KScS2 in No. 166 by DFT (r2SCAN) -> ∂Eg/∂p -32.2 meV/GPa, calculated dE_g/d ln V 1.72 eV, calculated change in the smallest direct energy gap per unit volumetric strain -0.45 eV, bulk modulus 53.6 GPa
InGa3Bi in No. 12 by DFT (r2SCAN) -> average net Bader charge per In atom 0.24 e, average net Bader charge per Ga atom -0.05 e, average net Bader charge per Bi atom -0.09 e
AcZnAl3 in No. 107 by DFT (r2SCAN) -> resistivity × MFP, worst axis 35.4 ×10⁻¹⁶ Ω m²
tricopper phosphide in No. 164 by DFT (r2SCAN) -> E_f -0.01 eV/atom [experiment: Cu3P (P63cm): formation enthalpy -151.5 kJ/mol (298 K)]
HfPtGa in No. 190 by DFT (r2SCAN) -> PDOS(EF) of hafnium 5d orbitals per eV per atom of Hf 0.55, PDOS(EF) of platinum 5d orbitals per eV per atom of Pt 0.15, PDOS(EF) of gallium 4s orbitals per eV per atom of Ga 0.018, PDOS(EF) of gallium 4p orbitals per eV per atom of Ga 0.18
KInSbH in No. 160 by hybrid DFT (HSE06) -> calculated direct gap Eg^dir 1.54 eV, calculated band gap with SOC 1.28 eV, calculated Eg^dir (with SOC) 1.30 eV
SrRuRh2Ga4 in No. 166 by DFT (r2SCAN) -> 4p-projected electron count per Ga site in the occupied bands 2.1, occupied Ga 4p band center relative to the Fermi level -3.23 eV
Ba6Sc2W3O18 in R-3m by DFT (r2SCAN) -> r2SCAN band gap before spin-orbit correction 3.14 eV
LaNi2Al5 in No. 71 by DFT (r2SCAN) -> E_f -0.64 eV/atom
Fe6ZnGe in No. 187 by DFT (r2SCAN) -> color coordinate L* 80, CIE 1976 a* coordinate 0.00, colour coordinate b* 0.00, C* 0.00
Sc3Fe2Sn4 in C2/m by DFT (r2SCAN) -> net spin moment 0.00 μ_B/atom
La2AgZn16 in No. 160 by DFT (r2SCAN) -> DOS(EF) 0.30 per eV per atom
Y5Co4 in No. 12 by DFT (r2SCAN) -> net spin moment 0.00 μ_B/atom
BaRh2Sn in No. 59 by DFT (r2SCAN) -> V/N 24.7 Å^3/atom
ZrTaNi6 in No. 187 by DFT (r2SCAN) -> PDOS(EF) of zirconium 4d orbitals per eV per atom of Zr 0.29, PDOS(EF) of tantalum 5d orbitals per eV per atom of Ta 0.58, PDOS(EF) of nickel 3d orbitals per eV per atom of Ni 0.31
ZrCu2 in P6/mmm by DFT (r2SCAN) -> interband ε2 at 3 eV 12, interband ε2 at 5 eV 5.6
ScTiAg in No. 63 by DFT (r2SCAN) -> 400–700 nm absorption cross section per volume of a sphere in water in the small-particle limit 18 μm²/μm³, 700–1350 nm absorption cross section per volume of a sphere in water in the small-particle limit 5.1 μm²/μm³
Ba2CdSi2O7 in P-421m by DFT (r2SCAN) -> mean Ba Bader volume 25.0 Å3, mean Cd Bader volume 17.8 Å3, mean Si Bader volume 2.9 Å3, mean O Bader volume 17.1 Å3
RbScSnTe3 in P21/m by r²SCAN+rVV10 -> V/N 35.8 Å^3/atom
Sc6SbAs3S2 in No. 12 by DFT (r2SCAN) -> S quadrupolar coupling constant CQ (absolute value) 1.05 MHz, max. NQR freq. (S) 0.588 MHz
TiTa6Sn in No. 38 by DFT (r2SCAN) -> V/N 18.3 Å^3/atom
Tl3POS3 in P63 by r²SCAN+rVV10 -> effective mass of electrons 0.40 m0
Li2YNpTe4 in No. 10 by hybrid DFT (HSE06) -> calculated direct gap Eg^dir 1.26 eV
CsSb4O6Cl in No. 191 by r²SCAN+rVV10 shifted to the HSE06 gap -> ordinary refractive index at 589 nm 2.03, nc(589 nm) 1.88
Ca2LaZn3 in No. 65 by DFT (r2SCAN) -> resistivity × MFP, worst axis 23.1 ×10⁻¹⁶ Ω m²
LaScP in No. 129 by DFT (r2SCAN) -> 3p-projected electron count per P site in the occupied bands 3.9, occupied P 3p band center relative to the Fermi level -3.32 eV
ScZr3 in No. 25 by DFT (r2SCAN) -> stiffness matrix element C44 39.9 GPa, stiffness matrix element C55 51.2 GPa, stiffness matrix element C66 41.9 GPa
YGaGe in P3m1 by DFT (r2SCAN) -> interband ε2 at 3 eV 19, interband ε2 at 5 eV 9.7
CaMg2In9 in No. 123 by DFT (r2SCAN) -> plasma energy ħω_p 6.97 eV, rms electron group velocity at EF 10.4 ×10⁵ m/s, ρ0λ product 11.2 ×10⁻¹⁶ Ω m², minimum plasma frequency 6.42 eV, largest principal plasma frequency 7.23 eV, resistivity × MFP along the best axis 10.6 ×10⁻¹⁶ Ω m²
Cu3Au2Zn4 in No. 12 by DFT (r2SCAN) -> bulk elastic modulus 137 GPa
CaIn6Ga2 in C2/m by DFT (r2SCAN) -> 5s-projected electron count per In site in the occupied bands 1.3, occupied In 5s band center relative to the Fermi level -4.86 eV, 5p-projected electron count per In site in the occupied bands 1.8, occupied In 5p band center relative to the Fermi level -3.37 eV, 4s-projected electron count per Ga site in the occupied bands 1.3, occupied Ga 4s band center relative to the Fermi level -5.73 eV
Ca3Pd3Zn in No. 63 by DFT (r2SCAN) -> stiffness matrix element C44 33.2 GPa, stiffness matrix element C55 27.2 GPa, stiffness matrix element C66 27.3 GPa